Calculated properties

| Crystal | Symmetry | Theory | Result |
|---|---|---|---|
| Sc3ZnO | P63/m, No. 176 | r2SCAN | CIELAB lightness L* 74; CIE 1976 a* coordinate -5; b* value 3; CIELAB chroma C* 6 |
| KZnScS3 | Cmcm | r2SCAN | ⟨q_Bader⟩(K) 0.85 e; ⟨q_Bader⟩(Zn) 0.86 e; ⟨q_Bader⟩(Sc) 1.89 e; ⟨q_Bader⟩(S) -1.20 e |